r2SCAN+U run on MgV4Sb2(PO4)6 (space group C2) finished: volume = 13.1 Å³/atom
r²SCAN run on Ca1 Fe1 Mn1 P2 (space group I-4m2) finished: log moment slope with log volume = 0.92, hydrostatic bulk modulus = 41.2 GPa
r²SCAN run on Ca1 O7 S2 (space group P-1) finished: electrons per atom (filled shells, S 3p) = 1.3, band centre from the valence band top (filled shells, S 3p) = -6.11 eV, electrons per atom (filled shells, O 2p) = 4.9, band centre from the valence band top (filled shells, O 2p) = -2.70 eV
r2SCAN+U run on C2 Cr2 Li3 O14 P2 (space group P1) finished: volume = 11.1 Å³/atom
r2SCAN+rVV10 run on At3 Fr1 Rb2 (space group P-3m1) finished: electrons per atom (filled shells, Rb 4p) = 6.0, band centre from the valence band top (filled shells, Rb 4p) = -9.80 eV, electrons per atom (filled shells, At 6p) = 5.7, band centre from the valence band top (filled shells, At 6p) = -0.45 eV
r²SCAN run on Fe1 La1 Rh1 Si2 (space group I-4m2) finished: volume = 17.2 Å³/atom
r²SCAN run on Ba2 Ca1 O6 W1 (space group C2/m) finished: field gradient Vzz (Ba) = -2.07 ×10²¹ V/m², field gradient's asymmetry (Ba) = 0.65, quadrupole coupling size (Ba) = 11.8 MHz, highest NQR line (Ba) = 6.30 MHz, field gradient Vzz (Ca) = 0.24 ×10²¹ V/m², field gradient's asymmetry (Ca) = 0.92
r2SCAN+U run on RaMnO2 (space group P3121) finished: electron density of states mass = 0.51 m_e, effective density of conduction states at 300 K = 9.2e+18 per cm³, distance to the next conduction band of its spin = 0.53 eV, hole mass = 8.9 m_e, hole density of states mass = 8.8 m_e, effective density of valence states at 300 K = 6.5e+20 per cm³
r2SCAN+rVV10 run on Ba2 La4 O2 Sb3 (space group I4/mmm) finished: wavelength (dip in reflectance) = 620 nm, reflectance (dip in reflectance) = 23 %
r²SCAN run on Ba3 F2 O5 Y2 (space group I4/mmm) finished: electron effective mass = 0.56 m_e
r2SCAN+rVV10 run on Ce3 K4 S8 Th1 (space group R-3m) finished: magnetisation = 0.097 T, spin polarisation at Fermi level = 73 %
HSE06 run on C15H19NO2S (space group P-1) finished: calculated least direct gap = 2.60 eV, calculated band gap with spin-orbit coupling = 2.54 eV
r²SCAN run on Al2 Co1 La1 Mg1 (space group P4/mmm) finished: mean interband ε2 from 800 to 2500 nm = 23
r2SCAN+rVV10 run on Mg1 Te2 (space group Pnnm) finished: electron mass (along b) = 0.33 m_e, electron mass (along c) = 0.43 m_e, electron mass (along a) = 0.72 m_e
r2SCAN shifted to the HSE06 gap + spin-orbit coupling run on Ba2 Bi1 S6 Ta1 (space group C2/m) finished: refractive index at long wavelengths = 3.29, electronic permittivity = 10.8, refractive index at 589 nm = 3.83, birefringence at long wavelengths = 0.110, birefringence at 589 nm = 0.272, onset of direct absorption at 1 per μm = 1.42 eV
r²SCAN run on Ni5 Pt6 Zr1 (space group Cmmm) finished: magnetisation = 0.36 T, spin polarisation at Fermi level = -61 %
r²SCAN run on In1 Mg1 Pd1 Ti1 (space group P4mm) finished: absorption of a small sphere in water (400 to 700 nm) = 11 μm²/μm³, absorption of a small sphere in water (700 to 1350 nm) = 5.2 μm²/μm³
r²SCAN run on Ir2 La4 S1 (space group C2/m) finished: electrons per atom (filled shells, S 3p) = 4.7, band centre from the Fermi level (filled shells, S 3p) = -4.02 eV
r²SCAN run on K2CuP4O12 (space group Cc) finished: magnetisation = 0.045 T
r²SCAN run on CaPtSi (space group P21/c) finished: states at Fermi level with spin-orbit coupling = 0.20 per eV per atom, cohesive energy with spin-orbit coupling = 4.99 eV/atom
r²SCAN run on Cr1 Ni2 S4 (space group Imma) (remark: metallic, and in good metals electrons carry most of the heat) finished: bulk over shear modulus = 2.07, longitudinal sound speed = 5.65 km/s, transverse sound speed = 3.06 km/s, mean sound speed = 3.42 km/s, Debye temperature = 404 K, minimum lattice thermal conductivity = 1.0 W/(m K)
r²SCAN run on Fe1 Pt2 (space group I4_1/amd) finished: calculated band gap with spin-orbit coupling = 0.00 eV
r²SCAN run on Hf6Si2B (space group P-62m) finished: permittivity at 633 nm (ε1) = 5.6, permittivity at 633 nm (ε2) = 29
r²SCAN run on BaCu10P4 (space group C2/m) finished: formation energy = -0.28 eV/atom
r2SCAN+rVV10 run on Rb3MnNp2Te6 (space group C2/m) finished: magnetisation = 0.32 T, spin polarisation at Fermi level = 100 %
r²SCAN run on As1 N1 V2 (space group P6_3/mmc) finished: mean Bader basin volume (V) = 8.9 Å³, mean Bader basin volume (As) = 19.4 Å³, mean Bader basin volume (N) = 10.5 Å³
r²SCAN run on V3Ga2N (space group P4132) finished: volume = 11.8 Å³/atom
r2SCAN+U run on Co1 Mn1 O6 Pt1 (space group P-31c) finished: nearest neighbours (Co–O) = 1.88 Å, nearest neighbours (Mn–O) = 1.93 Å, nearest neighbours (Pt–O) = 1.97 Å
r2SCAN+U run on Ba1 Co2 F8 Zn1 (space group P-1) finished: magnetic moment = 0.00 μB/atom
HSE06 run on Ca2 Li1 N4 Tc1 (space group Pmn2_1) finished: calculated band gap = 3.24 eV
r2SCAN+U run on Al1 Cr1 F6 (space group Fm-3m) finished: distance to the next valence band of its spin = 0.13 eV
r²SCAN run on Al1 Bi1 Ga2 O6 (space group C2/c) finished: hole mass (along b) = 1.1 m_e, hole mass (normal to the ab plane) = 1.2 m_e, hole mass (along a) = 8.2 m_e